- ordered InTe0.5S0.5 (space group No. 11): DFT-LDA total energy with respect to the Fmmm-ordered phase -14.70 meV/atom
- ordered In0.5Ga0.5Se0.5Te0.5 (space group No. 127): DFT (PBEsol) (remark: doubtful: it includes the strain energy of another functional's geometry) total energy with respect to the Fmmm-ordered phase -7.021 meV/atom